First-principles data

Task: estimate the PBEsol result for barium hexafluoroiridate(IV) (BaIrF6) (space group No. 166) (-1.5% biaxial strain in the (11-20) plane).
Answer: net magnetization 0.12 μB per atom